First-principles data

reconstruction of clean monoclinic HfO2(001) in which 2 F were then put in place of O at 11.4 per nm², recoil ejection of HfF from the surface, kick along the outward normal to the group HfF as a whole with ligands that it shared with its neighbours, which has 3 Hf-O, 3 Hf-F and 1 F-Hf bonds to the surface and whose Hf lies 1.41 Å below the highest atom, 1.06 nm² cell at 0 K, one trajectory after a recoil of 22.13 eV, the departing fragment being the kicked atoms with any ligands that hung on them, less any that have broken away by r2SCAN molecular dynamics (remark: may be off, as the trajectory didn't conserve energy well) -> kinetic energy of the departing fragment along the normal (at 117.57 fs) 4.01 eV, kinetic energy of the departing fragment along the normal (at 142.71 fs) 4.24 eV, kinetic energy of the departing fragment along the normal (at 169.12 fs) 2.45 eV, kinetic energy of the departing fragment along the normal (at 202.34 fs) 2.26 eV, kinetic energy of the departing fragment along the normal (at 242 fs) 2.03 eV, kinetic energy of the departing fragment along the normal (at 278.97 fs) 1.62 eV